Relaxed structures from a DFT study of randomly placed Al atoms on Co sites in CoAl (Pm-3m); 11.8 per 100 lattice sites, or 24% of the Co sites, begun with parallel moments

They can include metastable forms, forms that only their symmetry keeps from distorting, and reference structures, such as a clean host or a free molecule. Many lattices were held, and may come from another functional. Learned potentials proposed many of the starting structures, and made any amorphous part.

A periodic cell (131 Al and 81 Co atoms, net moment 6.6 μB), relaxed in PBEsol with the lattice free:
212
Lattice="-0.0022 -11.5159 5.7603 2.9358 -5.7693 -11.5445 14.6428 2.881 2.8788" pbc="T T T"
Co 2.98 -5.756 -11.472
Al 4.528 -7.126 -10.188
Al 3.054 -8.668 -8.824
Co 5.843 -8.664 -8.709
Co 8.829 -5.776 -8.741
Co 11.684 -5.746 -8.662
Co 2.832 -5.888 -8.569
Co 5.872 -5.761 -8.612
Al 7.486 -7.253 -7.407
Al 7.452 -4.363 -7.409
Al 16.041 -4.353 -7.356
Al 4.353 -4.296 -7.426
Al 4.469 -13.039 -7.311
Al 4.496 -10.196 -7.346
Al 7.364 -10.112 -7.292
Al 10.171 -9.937 -7.277
Al 4.462 -7.215 -7.349
Al 10.269 -4.407 -7.288
Al 13.121 -4.385 -7.265
Al 10.198 -7.204 -7.246
Al 13.039 -7.105 -7.234
Co 11.674 -8.665 -5.86
Co 5.93 -14.422 -5.81
Co 8.865 -11.553 -5.826
Al 11.575 -11.574 -5.803
Co 5.861 -11.447 -5.794
Al 5.882 -8.666 -5.808
Co 8.69 -8.633 -5.798
Al 2.941 -5.758 -5.809
Al 5.995 -5.767 -5.781
Co 11.616 -5.768 -5.815
Co 8.703 -5.726 -5.78
Al 5.819 -2.896 -5.773
Al 8.871 -2.919 -5.754
Co 11.599 -2.906 -5.755
Al 14.655 -2.852 -5.798
Co 2.996 -14.276 -5.663
Co 3.091 -8.633 -5.728
Al 14.646 -8.571 -5.701
Co 14.577 -5.843 -5.7
Co 3.039 -2.975 -5.745
Al 3.124 -11.57 -5.612
Al 4.486 -15.863 -4.392
Al 7.313 -12.95 -4.352
Al 10.205 -9.911 -4.37
Al 10.184 -7.197 -4.354
Al 12.863 -7.227 -4.396
Al 16.133 -4.494 -4.366
Al 12.957 -4.373 -4.424
Al 16.139 -1.23 -4.407
Al 7.272 -15.894 -4.305
Al 10.264 -13.09 -4.285
Al 13.083 -13.119 -4.29
Al 4.735 -12.964 -4.331
Al 7.365 -10.103 -4.338
Al 16.271 -10.087 -4.303
Al 16.295 -7.215 -4.278
Al 1.383 -4.171 -4.303
Al 10.335 -1.366 -4.254
Al 13.022 -1.309 -4.345
Al 13.009 -9.988 -4.24
Al 4.454 -7.298 -4.164
Al 7.473 -7.255 -4.182
Al 10.299 -4.41 -4.234
Al 4.447 -4.315 -4.153
Al 4.461 -10.052 -4.105
Al 7.397 -4.352 -4.126
Al 2.943 -14.139 -3.091
Co 11.664 -11.496 -2.966
Co 14.554 -8.524 -3.007
Al 14.489 -5.952 -2.988
Co 8.804 -14.372 -2.902
Co 2.928 -11.594 -2.948
Co 5.953 -11.475 -2.854
Co 11.641 -8.616 -2.859
Co 5.905 -5.818 -2.898
Co 8.815 -5.804 -2.861
Co 8.82 -2.881 -2.92
Al 14.577 -2.878 -2.896
Co 5.906 -14.387 -2.808
Co 11.662 -14.431 -2.847
Co 14.612 -14.292 -2.811
Al 14.594 -11.596 -2.848
Al 8.867 -11.475 -2.85
Co 5.949 -8.653 -2.833
Co 8.813 -8.711 -2.821
Co 2.928 -8.591 -2.825
Al 2.812 -5.86 -2.756
Co 11.718 -5.806 -2.837
Co 11.792 -2.882 -2.824
Al 2.908 -2.772 -2.765
Co 5.875 -2.827 -2.817
Al 10.178 -1.415 -1.568
Al 16.265 -13.017 -1.493
Al 7.299 -12.898 -1.462
Al 1.466 -10.097 -1.457
Al 7.407 -4.386 -1.457
Al 10.195 -4.4 -1.509
Al 12.97 -12.969 -1.426
Al 10.354 -12.946 -1.445
Al 4.404 -12.786 -1.444
Al 4.405 -10.076 -1.408
Al 10.324 -10 -1.356
Al 13.073 -10 -1.387
Al 15.862 -9.899 -1.444
Al 1.329 -7.341 -1.351
Al 4.528 -7.292 -1.352
Al 7.347 -7.216 -1.403
Al 10.247 -7.207 -1.419
Al 16.066 -4.52 -1.413
Al 4.497 -4.43 -1.394
Al 13.115 -4.431 -1.379
Al 7.489 -1.434 -1.419
Al 1.362 -1.33 -1.367
Al 4.378 -1.315 -1.356
Al 13.204 -1.324 -1.427
Al 7.29 -10.029 -1.346
Al 13.033 -7.278 -1.332
Al 16.125 -7.206 -1.333
Al 1.33 -4.293 -1.331
Co 2.921 -5.837 -0.152
Co 14.585 -11.556 -0.119
Co 8.84 -11.549 -0.063
Co 2.888 -8.665 -0.05
Co 2.941 -2.863 -0.124
Co 14.734 -2.907 -0.085
Co 5.882 0.078 -0.063
Co 2.89 -11.499 -0.031
Co 11.68 -11.483 -0.012
Co 8.84 -8.633 -0.018
Co 14.576 -8.581 0.025
Co 8.802 -5.805 -0.03
Co 14.6 -5.83 -0.035
Co 11.672 -5.721 0.042
Al 5.888 -2.876 0.039
Co 8.903 -2.889 -0.005
Al 11.629 -2.904 0.018
Co 2.934 0.044 -0.034
Co 8.881 0.04 -0.02
Co 14.688 0.085 0.004
Co 5.889 -11.528 0.076
Co 5.874 -8.675 0.053
Co 11.69 -8.634 0.082
Co 5.907 -5.759 0.095
Al 11.648 0.089 0.051
Al 1.397 -12.884 1.339
Al 1.566 -4.437 1.308
Al 4.308 -12.845 1.39
Al 1.457 -10.085 1.437
Al 10.268 -10.081 1.436
Al 13.173 -10.072 1.424
Al 4.299 -10.041 1.366
Al 7.434 -10.037 1.357
Al 4.314 -7.288 1.354
Al 7.406 -7.296 1.354
Al 1.469 -7.226 1.415
Al 10.267 -7.208 1.45
Al 13.291 -4.455 1.423
Al 4.223 -4.337 1.367
Al 7.51 -4.325 1.398
Al 4.327 -1.359 1.443
Al 7.386 -1.356 1.447
Al 13.357 -1.365 1.428
Al 7.423 -12.902 1.48
Al 16.024 -10.003 1.456
Al 13.128 -7.19 1.463
Al 10.128 -4.496 1.468
Al 10.048 -1.367 1.499
Al 7.379 1.401 1.453
Al 10.183 1.531 1.534
Al 13.224 1.531 1.508
Al 5.888 -5.772 2.737
Co 5.858 -2.92 2.67
Co 8.806 -11.477 2.845
Co 14.631 -11.537 2.827
Co 8.8 -8.654 2.806
Co 2.904 -8.645 2.816
Co 14.64 -8.611 2.82
Co 2.952 -5.805 2.813
Al 11.715 -2.896 2.814
Co 11.69 -0.077 2.79
Co 2.854 -11.573 2.853
Al 5.901 -11.439 2.897
Co 5.824 -8.733 2.884
Co 11.741 -8.657 2.864
Co 8.715 -5.822 2.935
Co 14.635 -5.844 2.903
Co 8.78 -2.869 2.868
Co 14.599 -2.908 2.857
Co 11.729 -11.457 2.957
Co 11.72 -5.689 2.99
Co 14.672 0.046 2.969
Al 4.194 -10.083 4.236
Al 10.222 -9.991 4.248
Al 7.332 -7.336 4.187
Al 10.251 -7.317 4.19
Al 10.096 -4.314 4.239
Al 13.192 -1.389 4.23
Al 1.441 -10.053 4.318
Al 7.51 -10.075 4.32
Al 13.248 -10.006 4.262
Al 13.244 -7.292 4.251
Al 4.283 -7.18 4.274
Al 13.371 -4.363 4.284
Al 5.797 -8.714 5.679
Co 8.794 -8.597 5.744
Co 14.643 -8.637 5.74
Al 11.735 -5.809 5.727
Co 14.636 -2.825 5.71
Co 11.728 -8.599 5.767
Co 14.614 -5.796 5.765
Al 13.331 -7.29 7.24

A periodic cell (131 Al and 81 Co atoms, net moment 8 μB), relaxed in PBEsol with the lattice free:
212
Lattice="-0.0022 -11.5145 5.7601 2.9377 -5.768 -11.5428 14.6411 2.8793 2.876" pbc="T T T"
Co 2.984 -5.755 -11.471
Al 4.531 -7.122 -10.188
Al 3.054 -8.664 -8.823
Co 5.844 -8.662 -8.708
Co 8.831 -5.775 -8.742
Co 11.684 -5.744 -8.661
Co 2.834 -5.887 -8.569
Co 5.874 -5.76 -8.611
Al 7.486 -7.253 -7.407
Al 7.451 -4.362 -7.408
Al 16.042 -4.354 -7.357
Al 4.355 -4.295 -7.425
Al 4.471 -13.037 -7.312
Al 4.498 -10.196 -7.346
Al 7.365 -10.111 -7.293
Al 10.172 -9.936 -7.277
Al 4.463 -7.214 -7.348
Al 10.271 -4.407 -7.29
Al 13.121 -4.385 -7.265
Al 10.199 -7.204 -7.247
Al 13.04 -7.105 -7.235
Co 11.674 -8.664 -5.86
Co 5.933 -14.42 -5.81
Co 8.867 -11.552 -5.826
Al 11.576 -11.573 -5.804
Co 5.863 -11.446 -5.794
Al 5.882 -8.666 -5.809
Co 8.691 -8.632 -5.799
Al 2.94 -5.756 -5.806
Al 5.997 -5.768 -5.781
Co 11.615 -5.768 -5.816
Co 8.703 -5.727 -5.779
Al 5.82 -2.895 -5.773
Al 8.87 -2.92 -5.753
Co 11.598 -2.906 -5.756
Al 14.655 -2.851 -5.798
Co 2.999 -14.274 -5.661
Co 3.092 -8.631 -5.727
Al 14.647 -8.571 -5.702
Co 14.577 -5.843 -5.701
Co 3.04 -2.975 -5.744
Al 3.125 -11.569 -5.61
Al 4.49 -15.861 -4.391
Al 7.313 -12.947 -4.351
Al 10.206 -9.91 -4.372
Al 10.184 -7.197 -4.355
Al 12.864 -7.226 -4.396
Al 16.133 -4.495 -4.368
Al 12.958 -4.373 -4.423
Al 16.138 -1.231 -4.408
Al 7.273 -15.891 -4.304
Al 10.264 -13.09 -4.285
Al 13.084 -13.117 -4.29
Al 4.739 -12.961 -4.328
Al 7.365 -10.101 -4.337
Al 16.271 -10.087 -4.304
Al 16.295 -7.215 -4.28
Al 1.384 -4.168 -4.302
Al 10.335 -1.365 -4.254
Al 13.024 -1.311 -4.345
Al 13.01 -9.987 -4.242
Al 4.456 -7.297 -4.162
Al 7.471 -7.255 -4.182
Al 10.298 -4.411 -4.233
Al 4.448 -4.314 -4.152
Al 4.462 -10.05 -4.104
Al 7.396 -4.351 -4.125
Al 2.944 -14.136 -3.088
Co 11.664 -11.495 -2.967
Co 14.554 -8.524 -3.008
Al 14.489 -5.951 -2.989
Co 8.806 -14.37 -2.902
Co 2.929 -11.592 -2.948
Co 5.955 -11.474 -2.853
Al 8.869 -11.475 -2.851
Co 11.64 -8.613 -2.858
Co 5.906 -5.819 -2.897
Co 8.817 -5.803 -2.859
Co 8.821 -2.881 -2.92
Al 14.574 -2.88 -2.896
Co 5.908 -14.385 -2.806
Co 11.661 -14.431 -2.846
Co 14.613 -14.29 -2.812
Al 14.593 -11.594 -2.849
Co 5.95 -8.652 -2.832
Co 8.815 -8.71 -2.82
Co 2.929 -8.59 -2.825
Al 2.812 -5.858 -2.754
Co 11.716 -5.807 -2.839
Co 11.792 -2.883 -2.824
Al 2.91 -2.775 -2.766
Co 5.876 -2.826 -2.816
Al 10.18 -1.416 -1.569
Al 16.265 -13.014 -1.494
Al 7.3 -12.896 -1.462
Al 1.467 -10.096 -1.457
Al 7.407 -4.385 -1.457
Al 10.194 -4.4 -1.51
Al 12.97 -12.969 -1.427
Al 10.354 -12.946 -1.445
Al 4.407 -12.784 -1.444
Al 4.407 -10.075 -1.408
Al 10.324 -10 -1.357
Al 13.074 -10 -1.389
Al 15.862 -9.9 -1.446
Al 1.33 -7.34 -1.352
Al 4.53 -7.293 -1.353
Al 7.346 -7.216 -1.404
Al 10.247 -7.207 -1.42
Al 16.064 -4.521 -1.414
Al 4.498 -4.43 -1.396
Al 13.114 -4.431 -1.381
Al 7.489 -1.435 -1.419
Al 1.361 -1.328 -1.365
Al 4.379 -1.315 -1.357
Al 13.203 -1.324 -1.428
Al 7.29 -10.028 -1.347
Al 13.033 -7.277 -1.334
Al 16.124 -7.205 -1.334
Al 1.332 -4.293 -1.331
Co 2.92 -5.835 -0.152
Co 14.583 -11.556 -0.121
Co 8.842 -11.547 -0.063
Co 2.888 -8.664 -0.051
Co 2.941 -2.862 -0.123
Co 14.731 -2.906 -0.088
Co 5.882 0.079 -0.066
Co 2.89 -11.497 -0.031
Co 11.68 -11.481 -0.014
Co 8.842 -8.632 -0.018
Co 14.574 -8.58 0.023
Co 8.803 -5.806 -0.031
Co 14.598 -5.831 -0.038
Co 11.671 -5.723 0.042
Al 5.889 -2.875 0.036
Co 8.903 -2.888 -0.007
Al 11.629 -2.902 0.016
Co 2.933 0.045 -0.033
Co 8.88 0.04 -0.022
Co 14.688 0.085 0.002
Co 5.891 -11.527 0.077
Co 5.876 -8.675 0.052
Co 11.69 -8.634 0.079
Co 5.907 -5.76 0.094
Al 11.648 0.088 0.052
Al 1.397 -12.883 1.338
Al 1.567 -4.439 1.307
Al 4.309 -12.844 1.39
Al 1.456 -10.083 1.436
Al 10.268 -10.081 1.437
Al 13.173 -10.072 1.423
Al 4.299 -10.041 1.366
Al 7.434 -10.037 1.358
Al 4.315 -7.288 1.354
Al 7.406 -7.296 1.354
Al 1.469 -7.226 1.415
Al 10.266 -7.207 1.45
Al 13.29 -4.455 1.422
Al 4.223 -4.339 1.367
Al 7.509 -4.324 1.396
Al 4.327 -1.359 1.442
Al 7.384 -1.357 1.445
Al 13.356 -1.365 1.426
Al 7.423 -12.901 1.479
Al 16.022 -10.003 1.455
Al 13.128 -7.19 1.462
Al 10.129 -4.496 1.467
Al 10.049 -1.369 1.497
Al 7.378 1.401 1.452
Al 10.182 1.53 1.533
Al 13.224 1.53 1.507
Al 5.887 -5.774 2.735
Co 5.858 -2.921 2.667
Co 8.807 -11.475 2.843
Co 14.63 -11.534 2.825
Co 8.801 -8.655 2.805
Co 2.903 -8.644 2.816
Co 14.638 -8.612 2.818
Co 2.952 -5.804 2.813
Al 11.714 -2.896 2.811
Co 11.689 -0.078 2.788
Co 2.853 -11.571 2.854
Al 5.9 -11.439 2.894
Co 5.824 -8.733 2.883
Co 11.739 -8.658 2.861
Co 8.713 -5.823 2.933
Co 14.632 -5.846 2.901
Co 8.778 -2.869 2.864
Co 14.597 -2.909 2.855
Co 11.729 -11.456 2.954
Co 11.718 -5.69 2.989
Co 14.671 0.047 2.967
Al 4.194 -10.081 4.235
Al 10.22 -9.989 4.245
Al 7.331 -7.335 4.186
Al 10.249 -7.316 4.189
Al 13.244 -7.291 4.249
Al 10.095 -4.314 4.236
Al 13.191 -1.39 4.228
Al 1.441 -10.051 4.318
Al 7.51 -10.074 4.319
Al 13.248 -10.006 4.26
Al 4.282 -7.179 4.272
Al 13.369 -4.364 4.28
Al 5.796 -8.713 5.677
Co 8.794 -8.598 5.741
Co 14.642 -8.637 5.739
Al 11.731 -5.809 5.726
Co 14.633 -2.828 5.705
Co 11.725 -8.6 5.766
Co 14.613 -5.797 5.762
Al 13.329 -7.29 7.237

A periodic cell (131 Al and 81 Co atoms, net moment 10.1 μB), relaxed in PBEsol with the lattice free:
212
Lattice="-2.8863 5.8263 -11.5639 2.8922 -11.6505 -5.7823 -14.4629 -2.9162 0.0063" pbc="T T T"
Al -13.042 -7.331 -16.055
Al -9.955 -7.284 -16.076
Al -4.302 -7.393 -16.026
Al -1.558 -4.46 -15.979
Al -7.325 -7.376 -15.903
Al -4.272 -4.248 -15.885
Al -11.464 -8.812 -14.502
Co -8.77 -8.725 -14.475
Co -3.04 -5.942 -14.481
Co 0.017 -5.717 -14.476
Al -14.56 -5.924 -14.434
Al -11.395 -5.879 -14.439
Al -5.736 -5.861 -14.431
Co -8.77 -5.743 -14.416
Co -5.858 -3.005 -14.379
Co -2.806 -2.959 -14.396
Al -11.521 -2.914 -14.367
Co -14.424 -2.981 -14.324
Al -8.659 -3.045 -14.276
Al -16.012 -1.31 -13.077
Al -13.08 -10.222 -12.959
Al -7.285 -7.355 -12.958
Al -1.663 -4.583 -13.037
Al -4.348 -1.49 -12.959
Al -1.609 -1.406 -12.992
Al -13.018 -1.246 -13.007
Al -10.017 -10.277 -12.919
Al -12.949 -7.429 -12.909
Al -4.381 -7.365 -12.862
Al -1.371 -7.201 -12.929
Al -12.997 -4.432 -12.904
Al -4.305 -4.288 -12.901
Al -7.142 -1.404 -12.91
Al -10.062 -1.332 -12.879
Al -10.164 1.366 -12.936
Al -7.169 1.354 -12.903
Al -4.281 1.365 -12.942
Al -9.974 -7.334 -12.849
Al -7.173 -4.423 -12.792
Al -10.053 -4.458 -12.707
Co -5.821 -8.865 -11.567
Co -11.486 -8.81 -11.57
Co -2.864 -8.812 -11.617
Co -0.008 -8.723 -11.561
Co -11.55 -5.92 -11.561
Co -5.805 -5.901 -11.566
Co -3.007 -5.932 -11.586
Co -0.031 -5.724 -11.56
Co -8.635 -2.881 -11.552
Al -14.471 -2.77 -11.578
Co -14.544 0.017 -11.587
Co -2.845 0.056 -11.552
Co -11.548 2.834 -11.59
Co -8.642 2.904 -11.64
Co -5.732 2.907 -11.635
Co -2.942 2.958 -11.603
Co -8.644 -8.776 -11.547
Al -14.625 -5.995 -11.486
Co -8.602 -5.887 -11.479
Co -11.596 -2.892 -11.53
Co -5.759 -2.889 -11.506
Co -11.539 -0.007 -11.541
Co -8.611 0.023 -11.542
Co -5.755 0.024 -11.53
Co -14.438 2.877 -11.514
Co -2.799 -2.934 -11.405
Al -10.036 -10.199 -10.153
Al -13.103 -10.122 -10.207
Al -4.436 -4.501 -10.175
Al -12.931 -4.449 -10.176
Al -9.999 -1.359 -10.181
Al -4.39 -1.34 -10.157
Al -16.006 1.445 -10.193
Al -12.92 1.402 -10.215
Al -7.245 1.439 -10.155
Al -4.288 1.445 -10.184
Al -4.292 4.484 -10.218
Al -7.337 -10.121 -10.102
Al -4.257 -10.015 -10.059
Al -12.811 -7.453 -10.088
Al -10.087 -7.324 -10.095
Al -7.21 -7.315 -10.111
Al -4.37 -7.322 -10.116
Al -1.477 -7.336 -10.138
Al -1.648 -4.694 -10.145
Al -10.04 -4.459 -10.118
Al -7.207 -4.366 -10.085
Al -7.181 -1.435 -10.096
Al -1.549 -1.251 -10.084
Al -13.07 -1.215 -10.132
Al -10.086 1.47 -10.116
Al -1.392 -10.113 -10.045
Al -1.539 1.626 -10.047
Co -14.432 -2.83 -8.778
Al -11.624 -2.798 -8.807
Co -8.551 -11.686 -8.658
Co -8.663 -8.771 -8.684
Co -5.824 -8.809 -8.717
Co -2.874 -8.704 -8.665
Co 0.089 -8.721 -8.725
Co -5.807 -5.846 -8.681
Co -0.034 -5.781 -8.721
Al -2.941 -2.952 -8.715
Al -0.052 -2.998 -8.747
Co -8.669 -2.899 -8.729
Co -5.652 -2.916 -8.717
Co -11.535 -0.025 -8.688
Co -8.631 0.024 -8.659
Co -2.913 0.075 -8.671
Co -14.491 0.167 -8.698
Co -8.686 3.012 -8.703
Al -5.677 2.994 -8.673
Co -2.978 3.017 -8.684
Al -11.67 -11.6 -8.637
Al -5.722 -11.589 -8.587
Co -11.537 -8.91 -8.592
Co -8.63 -5.852 -8.644
Co -2.972 -5.911 -8.607
Co -5.764 0.083 -8.611
Co -11.649 -5.815 -8.549
Al -10.079 -7.371 -7.422
Al -10.024 -4.333 -7.398
Al -7.194 -1.575 -7.351
Al -10.038 -1.42 -7.353
Al -10.193 1.543 -7.36
Al -7.305 1.564 -7.363
Al -1.398 -10.093 -7.304
Al -13.029 -7.449 -7.308
Al -7.17 -7.36 -7.317
Al -4.461 -7.356 -7.341
Al -1.371 -7.372 -7.338
Al -13.151 -4.26 -7.305
Al -7.153 -4.313 -7.306
Al -13.141 -1.269 -7.252
Al -10.046 -13.131 -7.191
Al -9.928 -10.275 -7.241
Al -7.283 -10.103 -7.161
Al -4.294 -9.987 -7.217
Al 1.267 -7.282 -7.208
Al -1.517 -4.545 -7.229
Al -4.44 -4.418 -7.21
Al -4.328 -1.439 -7.23
Al -1.491 -1.2 -7.192
Al -4.183 1.512 -7.242
Al -1.43 1.549 -7.25
Al 1.354 -10.22 -7.143
Co -5.69 -11.608 -5.919
Al -2.904 -11.643 -5.867
Co -11.566 -14.516 -5.81
Co -8.633 -11.699 -5.752
Co -11.594 -11.574 -5.762
Co -0.124 -11.64 -5.795
Al -11.52 -8.843 -5.805
Co -5.774 -8.686 -5.794
Co -0.025 -8.724 -5.772
Co -2.882 -8.634 -5.762
Al -2.915 -6.056 -5.815
Al -8.68 -5.893 -5.824
Co -5.792 -5.87 -5.803
Al -11.623 -5.783 -5.802
Co -0.029 -5.808 -5.775
Co -8.733 -2.977 -5.817
Al -11.563 -2.873 -5.789
Co -5.755 -2.907 -5.784
Co -2.786 -2.875 -5.804
Co -14.353 -2.813 -5.776
Co -11.425 -0.096 -5.782
Al -8.712 0.08 -5.816
Al -5.796 0.104 -5.833
Co -2.97 0.051 -5.787
Co -8.737 -8.636 -5.693
Al -0.122 -2.943 -5.714
Co -14.477 0.051 -5.725
Al -7.136 -10.223 -4.541
Al -10.069 -10.274 -4.366
Al -4.364 -10.151 -4.406
Al -7.208 -4.397 -4.371
Al -4.354 -4.438 -4.429
Al -7.247 -1.559 -4.398
Al -4.279 -1.398 -4.378
Al -1.5 1.456 -4.438
Al 1.299 -7.288 -4.325
Al -7.098 -7.248 -4.319
Al -1.439 -4.586 -4.285
Al -12.992 -1.362 -4.289
Al -1.444 -1.198 -4.338
Al -13.067 -7.401 -4.156
Al -1.416 -7.395 -4.182
Al -10.186 -7.277 -4.182
Al -4.372 -7.327 -4.231
Al -10.034 -4.327 -4.153
Al -10.085 -1.519 -4.228
Al -13.146 -4.25 -4.142
Co -11.626 -5.766 -2.98
Co -0.158 -2.906 -2.992
Co -8.608 -5.88 -2.906
Co -5.743 -5.752 -2.86
Co -2.91 -5.84 -2.875
Co -11.576 -2.906 -2.899
Co -8.579 -2.943 -2.882
Al -2.764 -2.948 -2.934
Co -14.493 -2.731 -2.851
Co -5.843 -0.004 -2.874
Co -2.898 0.051 -2.89
Co -0.038 -5.871 -2.836
Al -5.768 -2.953 -2.839
Al -4.234 -1.418 -1.475
Al -10.139 -4.369 -1.444
Al -13.045 -4.332 -1.447
Al -10.153 -1.562 -1.402
Al -7.301 -1.585 -1.373
Al -1.389 -1.335 -1.42

A periodic cell (131 Al and 81 Co atoms, net moment 8.8 μB), relaxed in PBEsol with the lattice free:
212
Lattice="-0.0078 -5.7998 11.5749 -8.6951 8.7024 5.7947 -11.5918 -8.706 -2.8893" pbc="T T T"
Al -10.054 -7.414 -1.473
Al -12.976 -7.372 -1.406
Co -14.372 -5.731 -0.102
Co -8.779 -5.778 0.039
Al -11.541 -5.701 -0.014
Co -8.655 -2.764 0.011
Co -5.817 -2.781 -0.02
Co -11.578 -8.722 0.051
Al -10.037 -7.37 1.339
Al -13.147 -7.293 1.324
Al -7.179 -4.292 1.32
Al -15.844 -4.28 1.397
Al -10.035 -4.163 1.409
Al -12.977 -1.501 1.408
Al -4.45 -4.343 1.532
Al -13.176 -4.194 1.465
Al -10.229 -1.52 1.548
Al -1.351 -1.543 1.504
Al -4.354 -1.657 1.586
Al -7.261 -1.604 1.629
Al -4.414 1.557 1.582
Co -2.91 -0.057 2.761
Co -8.676 0.015 2.789
Co -5.78 -0.038 2.833
Co -11.593 -11.547 2.916
Al -11.58 -8.746 2.938
Co -8.755 -8.657 2.893
Co -14.482 -5.868 2.868
Al -8.583 -5.802 2.858
Co -5.929 -5.809 2.889
Al -11.638 -5.727 2.93
Co -17.334 -2.969 2.927
Co -8.69 -2.989 2.945
Co -2.895 -2.972 2.874
Co -14.518 -2.806 2.918
Co -17.312 -0.052 2.92
Al -14.589 -0.047 2.887
Co -11.606 0.006 2.899
Al -8.702 2.938 2.904
Co -11.603 -3.021 2.975
Co -5.843 -2.984 2.959
Co -5.87 2.974 2.987
Al -4.337 -1.569 4.207
Al -1.453 -1.548 4.209
Al -4.272 1.487 4.16
Al -13.027 -1.467 4.339
Al -7.3 -1.514 4.304
Al -10.069 -1.407 4.27
Al -7.256 1.327 4.273
Al -7.268 4.519 4.344
Al -10.075 -10.229 4.412
Al -7.178 -7.306 4.41
Al -4.355 -4.388 4.354
Al -15.885 -4.302 4.419
Al -13.206 -4.305 4.399
Al -10.024 -4.313 4.435
Al -18.84 -1.467 4.355
Al -16.013 -1.543 4.426
Al -10.117 1.26 4.386
Al -13.107 1.367 4.408
Al -16.017 1.538 4.404
Al -13.227 4.423 4.36
Al -10.088 4.505 4.415
Al -13.02 -10.303 4.496
Al -10.062 -7.251 4.498
Al -13.111 -7.15 4.543
Al -7.164 -4.293 4.451
Co -14.518 -8.691 5.737
Co -11.572 -8.699 5.682
Co -14.536 -0.054 5.739
Co -8.688 2.9 5.689
Al -5.785 2.945 5.719
Co -8.678 -8.713 5.755
Co -8.64 -5.796 5.785
Co -11.583 -5.739 5.762
Co -17.398 -2.916 5.794
Co -14.515 -2.889 5.834
Co -8.718 -2.851 5.836
Co -5.755 -2.801 5.819
Co -2.909 -2.765 5.788
Co -17.363 -0.068 5.776
Al -5.705 -0.06 5.828
Co -11.643 -0.043 5.847
Co -8.592 -0.011 5.78
Co -14.487 2.898 5.781
Al -11.612 2.912 5.843
Co -11.643 5.78 5.815
Co -8.669 5.827 5.816
Co -11.564 -11.638 5.894
Co -5.806 -5.796 5.877
Al -11.526 -2.851 5.866
Al -2.924 -0.038 5.881
Co -14.487 -5.728 5.954
Al -10.08 -10.06 7.132
Al -13.039 -9.983 7.133
Al -7.329 -7.325 7.143
Al -4.313 -7.331 7.146
Al -7.253 -4.293 7.105
Al -16.008 -7.273 7.195
Al -12.95 -7.296 7.205
Al -10.146 -7.244 7.239
Al -16.017 -4.292 7.223
Al -4.279 -4.279 7.155
Al -18.774 -1.521 7.185
Al -10.025 -1.326 7.185
Al -15.894 1.344 7.158
Al -10.037 1.393 7.17
Al -13.225 1.453 7.248
Al -10.128 4.462 7.228
Al -7.244 4.466 7.223
Al -10.126 -4.534 7.267
Al -13.028 -4.315 7.282
Al -1.562 -4.259 7.258
Al -18.735 -4.231 7.3
Al -15.96 -1.453 7.274
Al -13.235 -1.471 7.261
Al -7.255 -1.46 7.27
Al -7.293 1.432 7.261
Al -4.332 -1.614 7.421
Al -4.296 1.613 7.426
Co -8.727 -8.694 8.61
Co -5.836 -8.692 8.59
Al -5.838 -5.81 8.584
Co -11.528 -2.836 8.613
Al -11.654 0.002 8.629
Co -5.787 0.013 8.553
Co -11.555 2.85 8.617
Co -8.787 -11.579 8.708
Al -11.516 -11.524 8.653
Co -11.583 -8.765 8.656
Co -14.517 -8.655 8.666
Co -17.467 -5.823 8.688
Al -14.493 -5.82 8.707
Co -11.635 -5.824 8.689
Co -2.99 -5.813 8.712
Co -17.369 -2.863 8.703
Al -8.751 -2.926 8.712
Co -5.877 -2.924 8.696
Co -14.482 0.013 8.731
Co -8.685 0.005 8.729
Co -5.89 2.948 8.673
Co -8.664 5.712 8.729
Co -8.598 -5.757 8.758
Co -14.54 -2.948 8.765
Co -2.881 -2.895 8.834
Al -8.706 2.965 8.752
Al -4.297 -7.455 9.982
Al -7.303 -7.446 9.994
Al -10.218 -7.293 10.028
Al -4.392 -4.259 10.048
Al -7.256 -10.184 10.105
Al -9.975 -9.985 10.134
Al -16.113 -4.406 10.123
Al -1.457 -4.379 10.066
Al -12.916 -4.327 10.128
Al -13.068 -1.498 10.129
Al -16.003 -1.379 10.062
Al -4.425 -1.335 10.065
Al -7.115 1.342 10.107
Al -13.099 -9.914 10.163
Al -16.01 -7.28 10.19
Al -12.977 -7.279 10.189
Al -10.269 -4.362 10.156
Al -18.769 -4.211 10.162
Al -7.203 -4.241 10.225
Al -10.139 -1.433 10.248
Al -7.193 -1.377 10.191
Al -10.229 1.407 10.187
Al -13.126 1.545 10.176
Al -10.285 4.447 10.194
Co -14.524 -5.779 11.531
Co -11.667 -0.018 11.493
Co -11.547 -8.743 11.572
Co -14.522 -8.625 11.568
Al -5.769 -5.959 11.623
Co -11.558 -5.853 11.569
Al -8.679 -5.901 11.578
Al -2.947 -5.904 11.587
Co -17.483 -5.846 11.579
Al -14.588 -2.968 11.57
Co -17.328 -2.878 11.619
Co -11.604 -2.88 11.643
Co -8.69 -2.909 11.636
Co -5.706 -2.841 11.587
Al -2.931 -2.795 11.6
Co -14.521 -0.053 11.559
Co -5.725 0.011 11.572
Co -8.665 0.104 11.557
Co -11.584 2.895 11.607
Al -8.671 2.883 11.618
Al -13.011 -4.469 12.942
Al -7.193 -1.381 12.946
Al -10.124 -1.322 12.892
Al -16.025 -7.309 12.95
Al -18.726 -4.382 13.05
Al -16.09 -4.369 13.048
Al -10.214 -4.411 12.974
Al -7.157 -4.281 13.044
Al -13.106 -1.359 12.971
Al -7.113 1.312 13.016
Al -10.31 1.351 13.046
Al -16.004 -1.425 13.096
Al -4.423 -1.352 13.118
Co -14.464 -2.963 14.431
Co -8.693 0.047 14.414
Al -11.664 -2.851 14.457
Co -11.603 -0.157 14.461
Co -5.829 -0.021 14.509
Al -8.631 2.831 14.463
Al -10.159 1.316 15.898
Al -7.174 1.395 16.033
Co -8.745 2.866 17.311
